compound	symmetry	case	method	remark	result
FePt4Zn	P4/mmm	-4.5% biaxial strain in the (001) plane	PBEsol+DMFT	-	largest lasting moment of a d shell in the paramagnet 2.564 μB; largest instantaneous moment of a d shell 2.814 μB
tetragonal ZnV2O4	-	-	PBEsol+DMFT	-	largest lasting moment of a d shell in the paramagnet 1.892 μB; largest instantaneous moment of a d shell 2.131 μB
La2Pd2Au3	C2/m, #12	-1.5% (010) biaxial strain	PBEsol+DMFT	-	largest lasting moment of a d shell in the paramagnet 0.013 μB; largest instantaneous moment of a d shell 0.695 μB; mass enhancement of the quasiparticles 1.005
Hf2Re3Fe	R-3m	-	PBEsol+DMFT	-	largest lasting moment of a d shell in the paramagnet 1.287 μB; largest instantaneous moment of a d shell 2.107 μB; mass enhancement of the quasiparticles 1.831
Cu2GaMnSe4	C2, #5	-	PBEsol+DMFT	-	largest lasting moment of a d shell in the paramagnet 4.211 μB; largest instantaneous moment of a d shell 4.291 μB
Ca2FeMoO6	P4/mmm, #123	fixed Sr2FeMoO6 cell	PBEsol+DMFT	-	largest lasting moment of a d shell in the paramagnet 4.494 μB; largest instantaneous moment of a d shell 4.554 μB
La2Rh2SiGeN2	Imma	at 5 GPa	PBEsol+DMFT	-	largest lasting moment of a d shell in the paramagnet 0.049 μB; largest instantaneous moment of a d shell 1.164 μB; mass enhancement of the quasiparticles 1.027
Mn4CoAl5	P4/mmm, #123	-0.5% (001) biaxial strain	PBEsol+DMFT	-	largest lasting moment of a d shell in the paramagnet 2.548 μB; largest instantaneous moment of a d shell 2.958 μB
W2MnPtNi2	P4mm, #99	+0.8% (100) biaxial strain	PBEsol+DMFT	-	largest lasting moment of a d shell in the paramagnet 2.793 μB; largest instantaneous moment of a d shell 3.177 μB
LaCrCl2F4	I4/mmm, #139	+1% (001) biaxial strain	PBEsol+DMFT	-	largest lasting moment of a d shell in the paramagnet 2.956 μB; largest instantaneous moment of a d shell 3.062 μB
L12 FePt3	Pm-3m, #221	10 GPa	PBEsol+DMFT	not the ground state	largest lasting moment of a d shell in the paramagnet 2.854 μB; largest instantaneous moment of a d shell 3.005 μB
Y2TiFe3Ge4	C222, #21	fixed Y2MnFe3Ge4 cell	PBEsol+DMFT	-	largest lasting moment of a d shell in the paramagnet 1.260 μB; largest instantaneous moment of a d shell 2.027 μB; mass enhancement of the quasiparticles 2.283